First-principles data

Formula, Space group, Functional, Result
orthorhombic silver tantalum selenide (AgTaSe3), Cmcm, r²SCAN, sunlight absorbed by an opaque piece 62 %; daylight through a 10 nm film 37 %; width of hyperbolic range 0.00 eV; mean interband ε2 from 800 to 2500 nm 3.8
cubic HfTcRhSn intermetallic, F-43m, r²SCAN, sunlight absorbed by an opaque piece 49 %; daylight through a 10 nm film 19 %; mean interband ε2 from 800 to 2500 nm 13
monoclinic lead sulfide (Pb6S5), C2/m, r2SCAN+rVV10, sunlight absorbed by an opaque piece 56 %; daylight through a 10 nm film 33 %; width of hyperbolic range 0.00 eV; mean interband ε2 from 800 to 2500 nm 22
orthorhombic DyAsSe, Pnma, r²SCAN, sunlight absorbed by an opaque piece 56 %; daylight through a 10 nm film 35 %; width of hyperbolic range 0.00 eV; mean interband ε2 from 800 to 2500 nm 18
hexagonal TaCoAl intermetallic, P-62m, r²SCAN, sunlight absorbed by an opaque piece 44 %; daylight through a 10 nm film 16 %; width of hyperbolic range 0.00 eV; mean interband ε2 from 800 to 2500 nm 25
tetragonal Hg2TeSe, P-4m2, r2SCAN+rVV10, sunlight absorbed by an opaque piece 67 %; daylight through a 10 nm film 43 %; width of hyperbolic range 0.00 eV; mean interband ε2 from 800 to 2500 nm 4.8
rhombohedral mercury manganese selenide (HgMnSe2), R-3m, r2SCAN+rVV10, sunlight absorbed by an opaque piece 53 %; daylight through a 10 nm film 32 %; width of hyperbolic range 0.00 eV; mean interband ε2 from 800 to 2500 nm 21
trigonal scandium zirconium nitride (Sc2ZrN3), P-3m1, r²SCAN, sunlight absorbed by an opaque piece 44 %; daylight through a 10 nm film 92 %; width of hyperbolic range 0.09 eV; mean interband ε2 from 800 to 2500 nm 14